Calculated properties

hybrid DFT (HSE06) run on monoclinic Ca₅P₈ [C2/m] finished: calculated least direct gap = 1.91 eV
DFT (r2SCAN) run on CoNi2Sn4 [C2/m] finished: magnetic moment = 0.00 μB/atom
hybrid DFT (HSE06) run on rhombohedral zirconium nitride fluoride [R3̄m] finished: calculated band gap = 3.41 eV
DFT (r2SCAN) run on orthorhombic YMgScSe₄ [Imma] finished: magnetic moment = 0.00 μB/atom